FeCo$_{2}$Pt$_{3}$ [Cm] / DFT (PBEsol) / calculated band gap: 0.0 eV
Ga$_{2}$Ge$_{2}$O$_{7}$ [C2/c] / DFT (LDA) (remark: doubtful: it includes the strain energy of another functional's geometry) / ΔE$_{f}$: -2.1 eV per atom
Ti$_{3}$Rh$_{6}$Fe$_{2}$Ni [C2/m] / PET-OMat-S (machine-learned potential) (remark: without LO-TO splitting) / highest optical phonon frequency at Γ: 252 1/cm
Ni4AgAl5 [P4/mmm] / DFT (r2SCAN) / ΔE$_{f}$: -0.6 eV per atom
RuCu$_{5}$Pd$_{3}$ [Imm2] / DFT (LDA) / electronic DOS in a window of about ±0.2 eV centered on the Fermi energy: 0.959 states/eV per atom / electron spin polarization in an energy window around E$_{F}$: -16.79 % / maximum site-projected spin moment: 0.587 Bohr magnetons
V$_{3}$Mn$_{2}$ReCo$_{3}$Pt$_{3}$ [P-1] / optPBE-vdW (remark: doubtful) / total magnetic moment per atom: 0.3 Bohr magnetons per atom
CoIr$_{6}$Al [P4/mmm], on the lattice of CoCu6Al / SOGGA / electronic DOS in a window of about ±0.4 eV centered on the Fermi energy: 0.627 states/eV per atom
Mn2Zr2CSn2 [I4/mmm], on the lattice of Mn2Zr2CGe2 / PBEsol+DMFT / max. long-lived d moment (PM state): 0.951 Bohr magnetons / largest unscreened (instantaneous) d-shell local moment: 2.077 Bohr magnetons / effective mass enhancement: 2.290
Al$_{6}$Te$_{2}$Se$_{3}$S [P3m1] / r²SCAN+D3(BJ) / electron band mass: 0.44 m0
infinite-layer YNiO$_{2}$ / PBEsol+DMFT / max. long-lived d moment (PM state): 0.735 Bohr magnetons / largest unscreened (instantaneous) d-shell local moment: 1.071 Bohr magnetons / effective mass enhancement: 9.786
Al$_{2}$B$_{2}$NAs$_{3}$ [Amm2], on the lattice of Ga2B2NAs3 / AM05 / electronic DOS in a window of about ±0.2 eV centered on the Fermi energy: 0.135 states/eV per atom
Ni$_{3}$Au$_{2}$CuSn$_{2}$ [Pm], +1.2% uniaxial strain along [100] / hybrid DFT (HSE06) / calculated band gap: 0.0 eV
PbSnSeTe [P4mm], -3% uniaxial strain along [001] / PET-MAD-S 1.6 (machine-learned potential) / V/N: 31 Å³ per atom
Pd$_{6}$SbTe$_{2}$ [I4mm], -0.5% biaxial strain in the (001) plane / MS-PBEl / electronic DOS in a window of about ±0.2 eV centered on the Fermi energy: 0.537 states/eV per atom
Zr2VS4Te2 [Cm] / BEEF-vdW / total magnetic moment per atom: 0.1 Bohr magnetons per atom
BaSb [P6$_{3}$/mmc] / optPBE-vdW / ΔE$_{f}$: -1.0 eV per atom
HfZrTiN$_{3}$ [P2/m] / DFT (PBEsol) / V/N: 11 Å³ per atom
Ti$_{9}$Al$_{3}$C$_{2}$N [P-3m1] / rMS-RPBEl / electronic DOS in a window of about ±0.4 eV centered on the Fermi energy: 0.771 states/eV per atom
WTa$_{2}$S$_{2}$Se$_{4}$ [P3m1] / r²SCAN+D3(BJ) / V/N: 21 Å³ per atom
GeZrF6 [Cmme] / DFT (PBEsol) (remark: doubtful) / electron band mass: 8.52 m0
NdScOS$_{2}$ [P4/nmm] / MACE-MPA-0 (machine-learned potential) / bulk modulus B$_{0}$: 80 GPa
Ac$_{2}$SiI$_{2}$ [P-3m1], on the lattice of Ac2SiBr2 / TASK / calculated direct band gap: 0.951 eV
CdMg$_{7}$S$_{6}$Se$_{2}$ [P3m1], +3% biaxial strain in the (0001) plane, other dimensions held / DFT (PBEsol) / hole effective mass (harmonic mean over directions): 0.662 m0 / strain-induced change in total energy: 15.73 meV atom⁻¹ / half-trace of the in-plane stress tensor (compression negative): 3.430 GPa
Ti2Ni7 [Fmmm] / DFT (PBEsol) / electronic DOS in a window of about ±0.2 eV centered on the Fermi energy: 1.026 states/eV per atom